First-principles data

thortveitite-type Sc2Ge2O7 (space group C2/m)
functional: SevenNet-l3i5 (machine-learned potential)
E_f: -2.54 eV/atom

silver tetrachloroaurate (space group C2/c, #15)
functional: r2SCAN+D3(BJ)
calculated smallest direct gap: 0.759 eV

CaMgPd2Zn (space group I-4m2)
functional: PBEsol
remark: without LO-TO splitting
maximum zone-center phonon frequency (no LO-TO splitting): 272 cm^-1

PbHgSn2Se4 (space group Pmmm, #47)
functional: PBEsol
remark: without LO-TO splitting
maximum zone-center phonon frequency (no LO-TO splitting): 136 cm^-1

TiCoNiZn (space group F222, #22)
functional: optPBE-vdW
mean atomic volume: 12.5 Å³/atom

Ba3SSe2 (space group Immm, #71)
functional: r²SCAN
aggregate shear-wave velocity VS: 2.253 km s⁻¹
θD from the mean sound velocity: 226.8 K

B2 iron monosilicide, -1% biaxial strain in the (110) plane
functional: HSE06
remark: doubtful: the average over energy may be far from the value at the Fermi level itself, and can even change the other way
density of states within about 0.2 eV of the Fermi energy: 0.050 states/eV per atom

ZrHfS3Te (space group P3m1, #156)
functional: r2SCAN+rVV10
lattice constant a: 3.724 angstrom
cell parameter along the c axis: 12.44 angstrom
mass density: 5.482 g/cm^3
mean nearest-neighbour (NN) spacing: 2.609 angstrom
shortest Zr–neighbor distance in the first coordination shell: 2.534 angstrom
longest Zr–X distance (X = first-shell neighbor): 2.534 angstrom

Ti3Sn (space group Pm-3m), +1.6% biaxial strain in the (001) plane
functional: PET-OMat-S (machine-learned potential)
mean atomic volume: 18.1 Å³/atom

CaAlGaTe4 (space group Ama2, #40)
functional: r²SCAN
mass density: 4.787 g/cm^3
mean nearest-neighbour (NN) spacing: 2.737 angstrom
lattice constant a: 11.54 angstrom
unit-cell edge length b: 11.52 angstrom
cell parameter along the c axis: 6.758 angstrom
mean nearest-neighbour (NN) distance of aluminum for a coordination number of 4: 2.637 angstrom

Ga4SiO8 (space group C2/m, #12)
functional: r2SCAN+D3(BJ)-ATM
⟨ε∞⟩: 3.469
isotropically averaged refractive index n(λ → ∞): 1.863

ordered GaP0.5As0.5 (space group R-3m, #166)
functional: GFN1-xTB (tight binding)
mean atomic volume: 24.4 Å³/atom